When ZnCl2* dissociation to ZnCl* + Cl* at the (111) surface of iridium is calculated with optB88-vdW//rev-vdW-DF2 (remark: this method puts whole depositions too far uphill), the ΔE_rxn (species adsorbed separately) is -0.10 eV.
We ran rev-vdW-DF2 on the reaction Ti(CH3CH(CH3)O)(NH)* → Ti(CH3CH(CH3)O)* + NH* on N/Ti-terminated TiN(100) (remark: this method puts whole depositions too far uphill) and found that its ΔE_rxn (species adsorbed separately) is 2.48 eV.
We ran RPBE//rev-vdW-DF2 on the reaction BC* → B* + C* on Ru/Si-terminated CsCl-type RuSi(110) (remark: not checked against measurements; the surface itself rearranges) and found that its ΔE_rxn (species adsorbed separately) is 0.87 eV.
When the reaction [C4H10O3P]* + Mo(CO)6 → [C4H10O3P]Mo(CO)5* + CO at a full inhibitor layer of butylphosphonic acid (bound by BuPO3H2 + OH* → PC4H10O3* + H2O; 5.4 per nm²), less one molecule per cell, on amorphous Al2O3 with 7.2 OH per nm² (1.11 nm² cell) is calculated with optB88-vdW//r2SCAN+rVV10 (remark: not checked against measurements; one patch of a glass that a learned potential made; the reference layer relaxed to a lower form; the slab has a lower form), the reaction energy from the separated reactants to the adsorbed products is 1.09 eV and the ΔEr for non-interacting reactants going to non-interacting products is 1.11 eV.
We ran rev-vdW-DF2 on the reaction SiH2Cl* → SiHCl* + H* on Si-terminated NbSi2(10-12) (remark: not checked against measurements) and found that its ΔE_rxn (species adsorbed separately) is -0.38 eV.
When the reaction TiBr4* + Si* → TiBr3* + SiBr* on Si-terminated C49-TiSi2(021) (axes a < c < b) is calculated with optB88-vdW//rev-vdW-DF2 (remark: this method puts whole depositions too far uphill; the surface itself rearranges), the ΔE_rxn (species adsorbed separately) is -1.14 eV.
When the reaction Ni(EtCp)* + H* → Ni* + EtCpH* on Si-terminated NiSi2(111) (EtCpH: 1-ethylcyclopentadiene) is calculated with RPBE//rev-vdW-DF2 (remark: this method puts whole depositions too far uphill), the ΔE_rxn (species adsorbed separately) is 0.10 eV.
We ran rev-vdW-DF2 on the formation of SiH3* and Me-amd* from SiH3N(C(CH3)(NCH3))(CH3)* on the Ni-terminated (100) facet of δ-Ni2Si (indexed with b < a < c) (Me-amd: N,N'-dimethylacetamidinate) (remark: not checked against measurements) and found that its ΔE_rxn (species adsorbed separately) is -0.40 eV.